Calculations on a surface Ru atom (bonded to H, 6 Al and 4 Ru, and to Si of the adsorbate; 0.1 Å above the adsorbate-free surface's top heavy atom; one of 2 alike) beside reacted SiH3(NEt2) (split into C4H11NSi (on Al and Ru) and 2 × H (on Ru)) on bare RuAl(110) (coverage 1.00 per nm²) with RPBE ΔSCF on r2SCAN+rVV10 geometries (remark: its lab check passed, but had no case like this; other products may be lower) yield a core-level Ru 3d5/2 binding-energy shift (relative to the substrate's own line) of 0.27 eV.